Calculated properties

| crystal | space group | theory | bulk modulus K [GPa] |
|---|---|---|---|
| Co1 In1 Pt1 Sc1 | F-43m | HSE | 128 |
| Ge6 Pb1 Si1 | I-4 | GGA-PBEsol | 62 |
| C4 Ge1 Hf1 Zr2 | P3m1 | GGA-PBEsol | 152 |
| half-Heusler HfIrBi | F-43m | PET-OMat-S (machine-learned potential) | 128 |
| Cd1 N2 Pb1 | I-42d | GGA-PBEsol | 109 |
| Al4 In1 P4 Sb1 | R3m | PET-MAD-S 1.6+D3(BJ) (machine-learned potential) | 71 |
| Au3 Fe1 | Pmmn | r²SCAN | 152 |
| Al6 Ga1 P7 | R3m | PET-OMat-S (machine-learned potential) | 81 |